Computed values

crystal & symmetry & system & theory & remark & result \\
\hline
monoclinic ordered AgBSe$_{0.5}$S$_{1.5}$ & C2 & $\mathrm{V_{B}}$ & r²SCAN with HSE06 band edges & - & unpaired electron count at charge +1 0.00; unpaired electron count at charge 0 1; unpaired electron count at charge -1 0.00; unpaired electron count at charge -3 0.00 \\
monoclinic RbTi$_{2}$Br$_{9}$ & P2/c & $\mathrm{Ga_{Ti}}$ & r²SCAN+rVV10 with HSE06 band edges & - & unpaired electron count at charge 0 1; unpaired electron count at charge -1 0.00 \\
orthorhombic Sr$_{3}$AlSb$_{3}$ & Cmce & $\mathrm{V_{Sb}}$, at (x, y, z) = (0.16, 0.21, 0.62), Wyckoff 16g & r²SCAN+rVV10 with HSE06 band edges & further charges may be stable & unpaired electron count at charge +2 1; unpaired electron count at charge +1 0.00 \\
boron subarsenide (B$_{6}$As) & - & $\mathrm{S_{As}}$ & r²SCAN with HSE06 band edges & - & unpaired electron count at charge +1 0.00; unpaired electron count at charge 0 1; unpaired electron count at charge -1 0.00 \\
cubic yttrium(III) oxide & Ia-3 & $\mathrm{Cl_{O}}$ & r²SCAN with HSE06 band edges & further charges may be stable & unpaired electron count at charge +1 0.00; unpaired electron count at charge 0 1 \\
monoclinic RuSbS & P2$_{1}$/c & $\mathrm{V_{S}}$ & r²SCAN with HSE06 band edges & further charges may be stable & unpaired electron count at charge 0 0.00; unpaired electron count at charge -1 1; unpaired electron count at charge -2 0.00 \\
tetragonal In$_{2}$Se$_{2}$S & I4$_{1}$md & $\mathrm{V_{Se}}$ & r²SCAN+rVV10 with HSE06 band edges & - & unpaired electron count at charge +2 0.00; unpaired electron count at charge 0 0.00; unpaired electron count at charge -1 1; unpaired electron count at charge -2 0.00 \\
calcite-type ScBO3 & R-3c & C on O's site & r²SCAN with HSE06 band edges & - & unpaired electron count at charge -2 0.00 \\